DFT (LDA) predicts that a B substitutional on Si (BSi) (next to 1 C) in tetragonal CSi6Sn in P-42m (sublattice concentration 1/24) has a lattice constant a of 5.272 Å, a unit-cell parameter c of 5.072 Å, a mean shortest interatomic distance from the doping site of 1.702 Å and a relative change in volume per atom of -2.851 %.